Computed values

HSE06 hybrid DFT run on rhombohedral MgMoN2 (space group R3m) finished: computed minimum direct band gap = 2.50 eV, computed band gap including spin-orbit coupling = 1.35 eV
r2SCAN meta-GGA run on orthorhombic CsPt2Ge2 (space group Fmmm), (0 0 1) face finished: surface energy = 0.29 J/m²
r²SCAN+rVV10 run on tetragonal La2SbTe (space group P4/mmm) finished: net magnetization = 0.00 μB/atom
r2SCAN meta-GGA run on cubic Sc2PtIn (space group Fm-3m) finished: computed electronic band gap = 0.00 eV
r2SCAN meta-GGA run on tetragonal GaPaSe4 (space group I41/a) finished: volume = 24.6 Å³ per atom
DFT-LDA run on orthorhombic TaIr2 (space group Pnma), (0 1 3) face finished: electron work function = 5.33 eV
r2SCAN meta-GGA run on rhombohedral Hf4Sn2N3 (space group R-3m) finished: volume = 16.8 Å³ per atom
RPBE run on tetragonal Mn9Cu2Al5 (space group P4mm), (0 0 1) face, slab: large finished: ΔE_OH* (RPBE) = -0.84 eV, ΔE_NH2* (RPBE) = -0.60 eV, OH adsorption energy minus NH2 adsorption energy using the RPBE functional = -0.24 eV
r2SCAN meta-GGA run on BaHfN2 (space group P4/nmm) finished: average surface energy of the equilibrium crystal shape = 0.91 J/m², fractional area of the dominant set of symmetry-equivalent faces on the Wulff polyhedron = 47 %, Wulff shape flatness = 1.91, elongation of the Wulff shape = 1, Wulff crystal sphericity = 0.84, energy of formation of a 5 nm nanocrystal = -1.429 eV per atom
r2SCAN meta-GGA run on DyGaO3 (space group Fddd) (remark: with most of the surface rearranged) finished: elongation of the Wulff shape = 1, Wulff shape flatness = 1.09, fractional area of the dominant set of symmetry-equivalent faces on the Wulff polyhedron = 29 %, average surface energy of the equilibrium crystal shape = 1.49 J/m², energy of formation of a 5 nm nanocrystal = -2.881 eV per atom, Wulff crystal sphericity = 0.96
r2SCAN meta-GGA run on tetragonal Ti2CuAu (space group P4/nmm) finished: bulk modulus B0 = 149 GPa
r2SCAN meta-GGA run on monoclinic Rh2Te2O6(TeO3) (space group Cc) finished: theoretical density = 6.72 g/cc, decomposition energy (negative if stable) = 52 meV per atom, cohesive energy = 4.04 eV per atom
r2SCAN meta-GGA run on B2 FeCo (space group Pm-3m), (210) surface finished: electron work function = 4.33 eV
r2SCAN meta-GGA run on monoclinic La4GeN3 (space group P21/m) finished: formation energy per atom = -1.35 eV per atom
r²SCAN+rVV10 run on α-AgF2 (space group Pbca) finished: largest site-resolved magnetic moment = 0.48 μB, saturation magnetic polarisation Js = 0.00 T, lowest energy among non-FM spin configurations, referenced to FM = -46.2 meV per magnetic atom; vs measured: ordered moment 0.66 μB (orthorhombic, for Ag, 4.2 K)
r²SCAN+rVV10 run on cubic ordered K0.75Li0.25Si (space group P213) finished: formation energy per atom = -0.14 eV per atom
HSE06 hybrid DFT run on orthorhombic MgHg2Se3 (space group Imm2) finished: computed minimum direct band gap = 0.97 eV, computed band gap including spin-orbit coupling = 0.87 eV
r²SCAN+rVV10 run on orthorhombic SrFe2OS2 (space group Pmmn) finished: net magnetization = 0.00 μB/atom
r2SCAN meta-GGA run on monoclinic Ag3PaO4 (space group C2/m) finished: volume = 14.9 Å³ per atom
G0W0 with spin-orbit coupling run on orthorhombic CsVO2Cl2 (space group Pnma) finished: computed electronic band gap = 5.95 eV
r²SCAN+U, scaled to measurement run on monoclinic MgAu2I4 (space group P2/m), ion: Mn2+ finished: r²SCAN+U emission energy Eem of Mn²⁺ = 1.72 eV
r²SCAN+rVV10 run on TlSrBr2Cl (space group Cmcm) finished: theoretical density = 4.89 g/cc, decomposition energy (negative if stable) = 51 meV per atom, cohesive energy = 3.67 eV per atom
r2SCAN meta-GGA run on triclinic Zr15N16 (space group P-1) finished: shear modulus μ = 156 GPa, Young's modulus of elasticity = 387 GPa
r2SCAN meta-GGA run on double perovskite LiLa2SbO6, neutral vacancy on the oxygen sublattice, under oxygen-rich conditions finished: formation enthalpy = 4.33 eV